r²SCAN+rVV10 predicts that a cluster of 3 ruthenium atoms on the (100) face of silicon (2×1 reconstruction), with one OH and one H coadsorbed on every dimer and all OH lined up on one side of the row (putative global minimum, including any reaction with the surface) (remark: this method missed its lab check; an atom lies within the surface; it reacts with the surface, and a lower structure may well be missing) has a per-atom dissociation energy of the supported cluster into isolated adatoms of 0.40 eV, an E_f/atom, referenced to the bulk metal of 1.25 eV and an average energy per atom needed to remove all atoms of the cluster from the surface to vacuum as free atoms of 5.42 eV.
RPBE predicts that Cu_5 cluster on TiN(111) with O at 100% of the next-layer N sites (putative global minimum, unreacted with the surface) (remark: the same calculation in r2SCAN+rVV10 missed its lab check; an idealized termination) has a per-atom dissociation energy of the supported cluster into isolated adatoms of 0.76 eV, a reaction energy for cluster(N) → cluster(N−1) + isolated adatom, all adsorbed of 0.68 eV, an E_f/atom, referenced to the bulk metal of 1.20 eV, an average energy per atom needed to remove all atoms of the cluster from the surface to vacuum as free atoms of 1.84 eV and an energy to split into supported clusters of 3 and 2 atoms of 1.01 eV.